At the optB88-vdW//rev-vdW-DF2 level, the dissociation of adsorbed MoBr4 into adsorbed MoBr3 and Br on Br-precovered Mo(110) (5.3 Br atoms per nm²) (1.12 nm² cell) (remark: the same calculation in rev-vdW-DF2 missed its lab check on clean surfaces' barriers; the barrier may be too high, as the path starts above the reactants' lowest state; no saddle, and the path may rise further) shows an E_max of the proposed path vs. gas-phase reactant of -2.89 eV.

At the optB88-vdW//rev-vdW-DF2 level, the reaction SiH2F2* → SiHF2* + H* on Rh(211) (remark: the same calculation in rev-vdW-DF2 missed its lab check; it probably has a faster way to split; no saddle, as the path falls straight to the products; a reactant or product has no intact minimum; further bonds break past the saddle) shows an E_max of the proposed path vs. gas-phase reactant of -2.32 eV.

At the RPBE//rev-vdW-DF2 level, the dissociation of adsorbed Zn(C2H5)Cl into adsorbed Zn(C2H5) and Cl on Co(0001) (remark: no saddle, as the path falls straight to the products; a reactant or product has no intact minimum) shows an E_max of the proposed path vs. gas-phase reactant of -0.45 eV.

At the rev-vdW-DF2 level, the reaction O2* → 2 O* on Al-terminated RuAl(100) precovered with 16.7 O per nm² (1.07 nm² cell) (remark: this method missed its lab check on clean surfaces' barriers; the layer has a lower arrangement that the search missed; the barrier may be too high, as the path starts above the reactants' lowest state; the surface itself rearranges; counts from the reactant's rearranged layer; the top may be too high, as its layer is in a higher form than the reactant's; any barrier to entering the layer is left out; no saddle was found on the path) shows an E_max of the proposed path vs. gas-phase reactant of -2.35 eV.

At the RPBE//rev-vdW-DF2 level, IrH(CO)4* → IrH(CO)3* + CO* on Ir(111) (remark: it probably has a faster way to split; no saddle, as the path falls straight to the products; a reactant or product has no intact minimum) shows an E_max of the proposed path vs. gas-phase reactant of -1.66 eV.

According to r2SCAN+rVV10//rev-vdW-DF2, the dissociation of adsorbed SiH3F into adsorbed SiH2F and H on Ru(0001) (remark: the same calculation in rev-vdW-DF2 missed its lab check; it probably has a faster way to split; no saddle, as the path falls straight to the products; a reactant or product has no intact minimum; further bonds break past the saddle) has an E_max of the proposed path vs. gas-phase reactant of -3.61 eV.

At the optB88-vdW//rev-vdW-DF2 level, the dissociation of adsorbed SiH(CH3)3 into adsorbed Si(CH3)3 and H on W(110) (remark: the same calculation in rev-vdW-DF2 missed its lab check; it probably has a faster way to split; no saddle was found on the path; a reactant or product has no intact minimum) shows an E_max of the proposed path vs. gas-phase reactant of -0.96 eV.